Calculated properties

Crystal & Space group & System & Theory & Remark & Result \\
\hline
orthorhombic Ga3Al2P3Sb2 & Imm2 & - & DFT-HSE06 & - & calculated minimum direct band gap 1.047 eV \\
MgIn2GeN4 & I-42m & - & DFT-r2SCAN & - & cell volume per atom 13.6 Å3/atom \\
Sr2RuAlO6 & Fm-3m & - & SCAN+rVV10 & not the ground state & net magnetic moment μ 0.30 Bohr magnetons per atom \\
BeZnS2 & Pmc21 & - & optB88-vdW & - & formation energy from the elements -1.11 eV/atom \\
tetragonal Ti3NbC2N2 & P4mm & using the Ti3VC2N2 cell parameters & DFT-PBEsol & doubtful & electrical resistivity at 300 K 15.9 μΩ-cm \\
tetragonal Zr5Co & P4/mmm & [100], [001] shear strain component = +4.5% & PET-OMat-S (machine-learned potential) & - & minimum optical phonon frequency ω_min at the Γ point (imaginary modes negative) 50.06 1/cm \\
monoclinic InGa3As3Sb & Pm & - & r2SCAN+rVV10 & doubtful: it includes the strain energy of another functional's geometry & formation energy from the elements -0.31 eV/atom \\
rhombohedral AuCrSe2 & R3m & - & DFT-r2SCAN & - & cell volume per atom 21.0 Å3/atom \\
tetragonal ordered CdS0.2Te0.8 & I-4 & - & DD-PBE0 & - & calculated minimum direct band gap 1.251 eV \\
tetragonal Lu2NbPO8 & P-42m & - & DFT-r2SCAN & - & cell volume per atom 11.1 Å3/atom \\
In4P3As & P3m1 & - & GFN1-xTB (tight binding) & - & minimum optical phonon frequency ω_min at the Γ point (imaginary modes negative) 29.03 1/cm \\
orthorhombic Ba4Pd4TeSe3 & Imm2 & - & DFT-HSE06 & - & me* 0.10 mₑ \\
BaHfSiO5 & C2/c & - & r2SCAN+D3(BJ)-ATM & - & me* 0.83 mₑ \\
CaCu5-type SrPt5 & - & -1.2% biaxial strain parallel to (10-10) & DFT-r2SCAN & - & near-Fermi-level density of states (DOS, window half-width ≈ 0.2 eV) 0.550 states/eV per atom; total energy per atom referenced to zero strain 5.099 meV atom⁻¹; direction-averaged in-plane stress σip (positive for tension) -3.817 GPa \\
monoclinic Cd3Zn2Se4Te & Cm & - & MACE-MPA-0 (machine-learned potential) & - & formation energy from the elements -0.62 eV/atom \\
monoclinic Nb6Pt3CuNi2 & C2/m & P = 10 GPa & DFT (LDA) & - & near-Fermi-level density of states (DOS, window half-width ≈ 0.4 eV) 0.663 states/eV per atom \\
InGaAl4P6 & P3m1 & - & revPBE0 & - & calculated Eg 2.54 eV \\
rhombohedral NaScCu2Cl6 & R-3 & - & HSEsol+SOC & doubtful & me* 2.64 mₑ \\
trigonal ScInGaN3 & P3m1 & - & SCAN0 & - & calculated Eg 3.80 eV \\
rhombohedral V2Zn2C & R-3m & - & DFT-PBEsol & - & calculated Eg 0.00 eV \\
V2CrCo6Al3 & Immm & - & r2SCAN+rVV10 & - & cell volume per atom 11.5 Å3/atom \\
trigonal BeHg2Te3 & P3m1 & - & PET-MAD-S 1.6 (machine-learned potential) & - & K0 43 GPa \\
SrZrSi2O7 & C2 & - & optB88-vdW & - & calculated Eg 4.61 eV \\
trigonal Sc2BAlN4 & P3m1 & - & SevenNet-l3i5 (machine-learned potential) & - & formation energy from the elements -1.10 eV/atom \\